## bare W(110), reaction HfCl4 → HfCl3* + Cl* at a full inhibitor layer of hexanethiol (bound by HexSH → C6H13S* + ½ H2; 6.1 per nm²), 1.48 nm² cell
r²SCAN+rVV10 results
remark: the inhibitors move aside, over an unknown barrier
atoms-in-molecules (AIM) charge of the reacting Hf atom at the transition state: 2.08 e
atoms-in-molecules (AIM) charge of the reacting Cl atom at the transition state: -0.65 e

## melt-quenched amorphous InGaZnO4 (quench rate 3 K/ps), Zn atom (bonded to 4 O at 1.89 to 2.10 Å), defect-free, quenched sample 3
r2SCAN results
remark: such values missed their lab check; a learned potential made the glass
C_Q(⁶⁷Zn): 25.3 MHz
η (EFG): 0.54

## clean copper (111) surface, reaction HfCl4 → HfCl3* + Cl* at a full inhibitor layer of pyridine (bound by pyridine → C5H4N* + ½ H2; 4.7 per nm²), less one molecule per cell,, 1.48 nm² cell
r²SCAN+rVV10 results
remark: not checked against measurements; the inhibitors move aside, over an unknown barrier; the top may be a constrained point on the way into the layer
ΔE_TS (vs. separated reactants): -0.63 eV
ΔE‡ shift of the TS level by the inhibitor (inhibited − uninhibited, best site on each): 0.48 eV

## binding of F⁻ to [Mn(H2O)6]²⁺ in aqueous solution to form [MnF(H2O)5]⁺ and H2O
ωB97M-V/SMD//B3LYP-D4 with no outer waters results
remark: this method missed its lab check; the method's mean absolute error on like measurements is 8.1 log units
log10 K_assoc at T = 25 °C: 14.3
standard free energy of reaction (ΔG°_r, 25 °C): -81.6 kJ mol⁻¹

## one Cu atom on free-standing pristine monolayer 1T-PtS2, at the transition state for passing through
r²SCAN+rVV10 results
distance from the sheet's mid-plane: 0.03 Å
Cu Bader charge: 0.57 e
Hirshfeld-partitioned spin magnetization on Cu: 0.00 μ_B
net magnetic moment (spin): 1 μ_B
nearest-neighbor Cu–S distance: 2.12 Å
nearest-neighbor Cu–Pt distance: 2.27 Å

## the aqueous cleavage of the Si-C bond of Si(OSiH3)3-CH3 (a cluster model of a low-k organosilicate) by two HF, 3 further explicit waters, etchant at 1 mol/L, its parts already together, an alternative to the lowest path found, associative path
ωB97M-V/C-PCM//B3LYP-D4 results
remark: this method missed its lab check
Gibbs free energy barrier at 25 °C (largest rise from the reactants or any preceding minimum): 193.3 kJ mol⁻¹

## gaseous Nb(NH2)⁻, quartet, anion of: amidoniobium
ωB97X-D3(BJ) results
Hirshfeld partial charge on niobium: -0.67 e
total Hirshfeld charge of the coordinated NH2 group: -0.33 e
Hirshfeld spin on Nb: 2.94
Hirshfeld spin population of the amido group: 0.06

## pristine RuAl(110), Ti atom (bonded to 4 Cl, and to Ru of the surface) of intact adsorbed TiCl4, coverage 1.00 per nm²
PBEsol ΔSCF on r²SCAN+rVV10 geometries results
remark: not checked against measurements; partly dissociated, with a bond stretched by over 18%; at best metastable, as a reacted form is lower; less sure for a transition metal in a compound
Ti 2p3/2 CLS relative to Ti coordinated to 4 Cl in an isolated TiCl4 molecule, with the pre-adsorption surface work function added: -5.11 eV

## gaseous Ru(CO)3⁺, doublet, cation of: tricarbonylruthenium
ωB97X-D3(BJ) results
shortest center-to-ligand Ru-C distance: 1.864 Å
longest Ru(center)–C(ligand) distance: 2.011 Å
narrowest C–Ru–C angle: 89 °
maximum C-Ru-C angle: 178 °

## gas-phase protonolysis TS for Rh(CH2CHCH2)3 + HI → Rh(CH2CHCH2)2I + CH3CHCH2, singlet path
ωB97X-D3(BJ) results
length of the developing hydrogen–carbon bond: 1.49 Å
Mayer bond order of the forming H-C bond: 0.30

## amorphous Ga2O3 (a-Ga2O3), O atom (of a hydroxyl; neighbours Ga at 2.00 Å (which has 6 O), Ga at 2.00 Å (5 O), Ga at 2.32 Å (5 O); H at 1.006 Å; 1.01 Å from the defect) at interstitial H (charge +1; as a hydroxyl; nearest metals Ga at 2.4 Å, Ga at 2.5 Å, Ga at 2.6 Å, Ga at 2.6 Å and Ga at 2.7 Å)
r²SCAN ΔSCF results
remark: a learned potential made the glass; without the cell's charged background, about 0.2 eV higher per unit of positive charge
O 1s chemical shift in binding energy, referenced to the average of all O sites in the defect-free film: 1.08 eV

## bare (110) surface of rutile TiO2, reaction Ti* + CF3COOH(g) → Ti(CF3COO)* + H* (on O) at a top Ti atom (originally bonded to 5 O), 1.15 nm² cell
ωB97M-V//r²SCAN+rVV10 results
remark: not checked against measurements; sensitive to the slab's thickness
reaction energy of the ligand's uptake: -2.35 eV

## amorphous ternary oxide containing indium and zinc in a mole ratio of 1 to 2, metal with a share of the trapped electrons at interstitial H (charge -1; with two electrons trapped on metals)
r²SCAN ΔSCF results
remark: not checked against measurements; a learned potential made the glass; without the cell's charged background, about 0.2 eV higher per unit of positive charge; most sites may ionize in a larger cell; some sites include a lasting rearrangement of the glass; most sites are probably less stable than at charge +1
avg. ΔBE(In 3d) (9 In sites, vs. mean In BE of the defect-free film): -0.20 eV
lower end of the range of In 3d binding-energy shifts ΔE_b at 9 In sites (zero at the In mean of the film without defects): -0.53 eV
In 3d binding energy minus its mean over In atoms in the defect-free film, highest of 9 sites where the atom in question is In: 0.26 eV

## Rh (space group Fm-3m), vacancy-assisted Ir migration, on Rh's site, paired with a vacancy of Rh
r2SCAN results
Bader charge on Ir at the saddle point: -0.06 e
Ir magnetic moment at the saddle point: 0.0 μ_B
transition-state relaxation volume: -1.3 Å3
minimum Ir-Rh distance at the transition state: 2.46 Å

## reaction SiF* → F* + Si* on Si-terminated TaSi2(10-12)
harmonic transition-state theory on optB88-vdW//rev-vdW-DF2 results
remark: the same calculation in rev-vdW-DF2 missed its lab check on barriers; the surface itself rearranges; the barrier may be too low, as DFT didn't follow the whole path; a much lower path may exist
log10 of the forward rate coefficient in s⁻¹ at 200 °C: 1.3
log10 of the forward rate coefficient in s⁻¹ at 300 °C: 3.3
log10 of the forward rate coefficient in s⁻¹ at 400 °C: 4.8
log₁₀(k_−1/s⁻¹), reverse step, per site with θ = 1 for each reacting adsorbate, T = 300 °C: 4.3

## PdLa (space group Cmcm)
LAK results
remark: not checked against measurements
ballistic-limit conductance per cross-sectional area, current crossing the (111) plane: 0.651 ×10¹⁵ S/m²
direction-averaged specific Sharvin conductance: 0.602 ×10¹⁵ S/m²

## polar orthorhombic (Pca21) Hf0.5Zr0.5O2 with Ca on 3.12% of the cation sites and compensating vacancies on 1.56% of the O sites, (111) film at +2% biaxial strain, one quasi-random Zr16Hf15CaO63 cell, uniform polarization reversal with oxygen crossing the cation planes, through Pbcm
HSE06 on r²SCAN+rVV10 geometries results
calculated VBM–CBM gap (at the transition state): 4.99 eV

## Si(100)-2×1:H, with a single H on every dimer atom, inhibitor layer of acetic acid (bound by AcOH + H* → C2H3O2* + H2), 1.18 nm² cell
HSE06-D3(BJ)//r²SCAN+rVV10 results
remark: r2SCAN+rVV10 missed its lab check on layers' densities and losses; this layer may not form
differential reaction energy per molecule between coverages of 5.1 and 5.9 nm⁻²: -0.49 eV
differential reaction energy per molecule between coverages of 5.9 and 6.8 nm⁻²: -0.53 eV

## m-phase ZrO2 (P21/c), uncompensated V_O site fraction 1.56%, clamped to the polar phase's (001) plane at +2% biaxial strain, in its own lowest orientation, Zr32O63 cell
HSE06 on r²SCAN+rVV10 geometries results
remark: not checked against measurements
calculated VBM–CBM gap (counting any defect levels): 2.24 eV

## an O vacancy near the interface of amorphous Al2O3 on amorphous InGa3Zn2O8, 1.2 Å into the amorphous Al2O3 from interface 1, at a site bonded to 2 Al + 1 Ga, Fermi level at the VBM of amorphous InGa3Zn2O8, against O2 molecules
r2SCAN results
remark: one site in one model; a nearby site is lower; a lower state of another sort isn't counted; includes a wider rearrangement of the stack; not converged with the cell's size; a lower structure may be missing; not checked against measurements
E_f (q = +2): 1.06 eV

## outward oxygen transport at the WSi2(112) surface (tetragonal phase, Si termination), the most weakly bound atom of an adsorbed layer of 9.7 O atoms/nm² (8 per cell), with the others left on the surface, from its most stable site up to 2.15 Å deep to that on the surface
r²SCAN+rVV10 + harmonic transition-state theory on rescaled rev-vdW-DF2 geometries and vibrations results
remark: not checked against measurements; the layer reconstructs the surface, and other reconstructions may be lower; metastable, as a structure with another adatom moved lies lower
rate constant at 200 °C expressed as log₁₀(k/s⁻¹): 10.9
rate constant at 300 °C expressed as log₁₀(k/s⁻¹): 11.3
rate constant at 400 °C expressed as log₁₀(k/s⁻¹): 11.5

## gas-phase reaction Hf(CH3O)3Cp + SiH3OH → Hf(OSiH3)(CH3O)3 + CpH, second reactant: a molecular model of a lone silanol, in its smallest model; surface modeled: silica
PBE0-D3(BJ)//ωB97X-D3(BJ) results
remark: not checked against measurements
enthalpy of the singlet transition state relative to the separated reactants at 298 K: 35.6 kJ mol⁻¹

## gaseous IrO2H, name: hydridodioxoiridium
ωB97M-V//ωB97X-D3(BJ) results
remark: not checked against measurements
VIE: 11.17 eV
IE_ad: 10.95 eV
EA_ad: 2.02 eV

## cleavage of adsorbed SiCl3 into adsorbed SiCl2 and one Cl adatom on the Si-terminated (021) face of TiSi2 in the C49 structure (lattice constants ordered a < c < b)
r²SCAN+rVV10//rev-vdW-DF2 results
remark: not checked against measurements
ΔE of reaction with adsorbates at infinite separation: -0.65 eV

## Ru (space group P63/mmc), Ir on Ru's site at the coherent twin boundary on (10-12)
RPBE on r²SCAN geometries results
remark: not checked against measurements
segregation energy E_seg at the fault-plane site with the smaller atomic volume, negative if segregation is favourable: 0.054 eV
segregation energy at the lowest-energy site near the fault (negative = bound): 0.016 eV

## the transition state of the gas-phase reaction Si(OCH3)3(CH2CH2CH3) + cyclo[OSiH2OSiH2OSiH2OSiH2] → Si(OCH3)2(CH2CH2CH3)(OSiH2OSiH2OSiH2OSiH2OCH3), singlet path; second reactant: a molecular model of a siloxane ring of four Si; surface modeled: silica
ωB97X-D3(BJ) results
Si-O distance (longer forming bond): 1.78 Å
Si-O Mayer bond order (longer forming bond): 0.74

## organosilicate glass (SiCOH) with CH3/Si = 1/3 (Si30C10O55H30 model), one triplet O2 molecule, at one cell's lowest site, centred 2.71 Å from the nearest atom of the undisturbed glass, closest contact O to H 2.76 Å, at rest
r²SCAN+rVV10 results
remark: the glass is a bond-switching model; the search can miss sites where the gas takes an electron or reacts
q_Bader(molecule): -0.01 e
proportion of the isolated molecule's spin that remains localised on it: 0.99
molecular bond length: 1.224 Å
Δr_max of the host atoms: 0.07 Å
glass deformation energy E_def: 0.00 eV

## GaAs (space group F-43m), H interstitial at the (111) CTB, a rotation twin, charge +1
r²SCAN (VASP) results
hydrogen Bader net charge at the most energetically favourable site within the fault: -0.3 e
distance from H to its nearest As neighbour at the most energetically favourable site in the fault: 1.541 Å
Bader charge on H in the bulk-like region far from the fault: -0.3 e
shortest nearest-neighbour distance d(H–As) at a site remote from the fault: 1.537 Å

## ReAl6 (space group Cmcm), native Re interstitial, Re-Al dumbbell on Al's site, lowest such form found
RPBE + dilute-defect thermodynamics results
remark: not checked against measurements
Arrhenius formation energy at 300 °C at exact stoichiometry: 2.79 eV
effective formation energy at 300 °C with 0.2 at.% excess Al: 3.79 eV
effective formation energy at 300 °C with 0.2 at.% excess Re: 1.22 eV

## gaseous MnH, name: manganese monohydride
B2GP-PLYP-D3(BJ)//ωB97X-D3(BJ) results
remark: the quintet is spin-contaminated, so the true gap may differ much; a ground state's spin is unsure
spin-state electronic energy gap (quintet minus septet): 0.21 eV

## isolated neutral V–Cu diatomic system, lowest electronic state found, spin-unrestricted
scalar-relativistic Hartree-Fock results
remark: unlike r2SCAN's
net unpaired electron count at an internuclear distance of 0.5 Å: 0.00

## isolated neutral N–As diatomic system, lowest electronic state found, relative to the separate atoms
scalar-relativistic r²SCAN results
remark: not checked against measurements
interaction energy ΔE_int at 1.5 Å: -4.338 eV